Calculated properties

Compound; Symmetry; System; Functional; Theoretical band gap [eV]; expt.
β-cristobalite SiO2; I-42d; -1.2% biaxial strain in the (100) plane; hybrid DFT (HSE06); 7.7; unstrained SiO2 (α-quartz, P3121): band gap = 8.9 eV